First-principles data

DFT-r2SCAN predicts that hexagonal rhenium diboride has a mass per unit volume of 12.68 g/cm^3, an E$_{compound}$ − E$_{competing}$ phases of -92 meV atom⁻¹, a cohesive energy (E$_{coh}$) of 7.10 eV/atom and a density of states at the Fermi level of 0.20 per eV per atom. In the lab, it shows a density of 12.68 g/cm³ (hexagonal, theoretical density from lattice).
r2SCAN+U predicts that trigonal WRh$_{2}$O$_{6}$ (P$\bar{3}$1m) has a mass per unit volume of 8.59 g/cm^3 and an E$_{compound}$ − E$_{competing}$ phases of 59 meV atom⁻¹.
r2SCAN+rVV10 gives orthorhombic Nb$_{5}$SiSb$_{2}$ (Pnma) a mass per unit volume of 8.25 g/cm^3, an E$_{compound}$ − E$_{competing}$ phases of 197 meV atom⁻¹, a cohesive energy (E$_{coh}$) of 5.86 eV/atom and a density of states at the Fermi level of 0.67 per eV per atom.
optB86b-vdW gives rhombohedral Ba$_{4}$O$_{3}$ (R$\bar{3}$m) a mass per unit volume of 5.54 g/cm^3, an E$_{compound}$ − E$_{competing}$ phases of 46 meV atom⁻¹ and a density of states at the Fermi level of 0.42 per eV per atom.
DFT-r2SCAN gives tetragonal CuTaSi (P4/nmm) a mass per unit volume of 10.96 g/cm^3, an E$_{compound}$ − E$_{competing}$ phases of -8 meV atom⁻¹, a cohesive energy (E$_{coh}$) of 5.95 eV/atom and a density of states at the Fermi level of 0.15 per eV per atom.
DFT-r2SCAN predicts that trigonal CuLuTe$_{2}$ (P3m1) has a mass per unit volume of 7.50 g/cm^3, an E$_{compound}$ − E$_{competing}$ phases of 37 meV atom⁻¹ and a cohesive energy (E$_{coh}$) of 4.16 eV/atom.
DFT-r2SCAN predicts that tetragonal NbZnLaCaN$_{4}$ (I$\bar{4}$) has a mass per unit volume of 5.51 g/cm^3, an E$_{compound}$ − E$_{competing}$ phases of 72 meV atom⁻¹ and a cohesive energy (E$_{coh}$) of 5.25 eV/atom.
DFT-r2SCAN predicts that tetragonal Ti$_{3}$MgN$_{4}$ (I4/mmm) has a mass per unit volume of 4.90 g/cm^3, an E$_{compound}$ − E$_{competing}$ phases of 3 meV atom⁻¹, a cohesive energy (E$_{coh}$) of 6.13 eV/atom and a density of states at the Fermi level of 0.31 per eV per atom.
r2SCAN+rVV10 predicts that tetragonal InCo$_{2}$Ta$_{2}$Sb (P$\bar{4}$m2) has a mass per unit volume of 11.60 g/cm^3, an E$_{compound}$ − E$_{competing}$ phases of 14 meV atom⁻¹ and a cohesive energy (E$_{coh}$) of 5.56 eV/atom.
DFT-r2SCAN predicts that rocksalt rubidium hydride has a mass per unit volume of 2.65 g/cm^3, an E$_{compound}$ − E$_{competing}$ phases of -79 meV atom⁻¹ and a cohesive energy (E$_{coh}$) of 1.80 eV/atom. As measured, RbH (Fm-3m) has a density of 2.595 g/cm³ (X-ray density) and a cohesive energy of 1.82 eV per atom.
r2SCAN+rVV10 gives Na3SnCl7 (Cm) a mass per unit volume of 2.31 g/cm^3, an E$_{compound}$ − E$_{competing}$ phases of 73 meV atom⁻¹ and a cohesive energy (E$_{coh}$) of 3.14 eV/atom.
DFT-r2SCAN predicts that hexagonal Os$_{3}$Mn (P6$_{3}$/mmc) has a mass per unit volume of 19.13 g/cm^3, an E$_{compound}$ − E$_{competing}$ phases of 91 meV atom⁻¹, a cohesive energy (E$_{coh}$) of 6.86 eV/atom and a density of states at the Fermi level of 0.95 per eV per atom.
DFT-PBEsol predicts that Ti2InN (P63/mmc) has a mass per unit volume of 6.66 g/cm^3, an E$_{compound}$ − E$_{competing}$ phases of -72 meV atom⁻¹ and a density of states at the Fermi level of 0.58 per eV per atom. Experimentally, Ti2InN (P63/mmc) has a density of 6.54 g/cm³ (theoretical density from lattice parameters).
r2SCAN+rVV10 gives rhombohedral SiBCP (R3m) a mass per unit volume of 3.03 g/cm^3, an E$_{compound}$ − E$_{competing}$ phases of 118 meV atom⁻¹ and a cohesive energy (E$_{coh}$) of 5.89 eV/atom.
r2SCAN+U+rVV10 predicts that trigonal ZrMnCl$_{4}$ (P3m1) has a mass per unit volume of 3.65 g/cm^3.
DFT-r2SCAN predicts that monoclinic Sc$_{6}$C$_{2}$O$_{2}$N (C2/m) has a mass per unit volume of 3.95 g/cm^3, an E$_{compound}$ − E$_{competing}$ phases of 1 meV atom⁻¹, a cohesive energy (E$_{coh}$) of 6.50 eV/atom and a density of states at the Fermi level of 0.22 per eV per atom.
DFT-r2SCAN gives rhombohedral ZrCaSe$_{2}$ (R$\bar{3}$m) a mass per unit volume of 5.32 g/cm^3, an E$_{compound}$ − E$_{competing}$ phases of 222 meV atom⁻¹, a cohesive energy (E$_{coh}$) of 4.92 eV/atom and a density of states at the Fermi level of 0.55 per eV per atom.
DFT-PBEsol gives trigonal Ti$_{6}$Ba$_{2}$O (P$\bar{3}$m1) a mass per unit volume of 5.06 g/cm^3, an E$_{compound}$ − E$_{competing}$ phases of 653 meV atom⁻¹ and a density of states at the Fermi level of 1.55 per eV per atom.
DFT-r2SCAN predicts that orthorhombic AlVO$_{4}$ (aluminium vanadate) (Cmcm) has a mass per unit volume of 3.65 g/cm^3, an E$_{compound}$ − E$_{competing}$ phases of 21 meV atom⁻¹ and a cohesive energy (E$_{coh}$) of 6.11 eV/atom.
r2SCAN+U+rVV10 gives monoclinic V$_{2}$O$_{5}$ (vanadium(V) oxide) (C2/m) a mass per unit volume of 3.49 g/cm^3 and an E$_{compound}$ − E$_{competing}$ phases of 13 meV atom⁻¹. Experiment gives V2O5 (Pmmn) a density of 3.35 g/cm³ (298 K).
r2SCAN+rVV10 predicts that beta-Bi$_{2}$Pd has a mass per unit volume of 11.79 g/cm^3, an E$_{compound}$ − E$_{competing}$ phases of 49 meV atom⁻¹, a cohesive energy (E$_{coh}$) of 3.35 eV/atom and a density of states at the Fermi level of 0.42 per eV per atom. Experimentally, Bi2Pd (I4/mmm) has a density of 11.87 g/cm³ (β, X-ray density).
r2SCAN+U predicts that CuBe2CoO4 (R3m) has a mass per unit volume of 5.11 g/cm^3 and an E$_{compound}$ − E$_{competing}$ phases of 16 meV atom⁻¹.
DFT-r2SCAN gives OI-titania (Pbca) a mass per unit volume of 4.78 g/cm^3, an E$_{compound}$ − E$_{competing}$ phases of 87 meV atom⁻¹ and a cohesive energy (E$_{coh}$) of 6.69 eV/atom. Experimentally, it has a density of 4.14 g/cm³ (brookite, specific gravity of mineral). Experimentally, TiO2 (phase not stated) has a cohesive energy of 458 kcal/mol (experimental atomization energy).
r2SCAN+rVV10 predicts that rhombohedral SnIn$_{6}$Cu$_{3}$TlSe$_{13}$ (R3) has a mass per unit volume of 5.71 g/cm^3 and a cohesive energy (E$_{coh}$) of 3.43 eV/atom.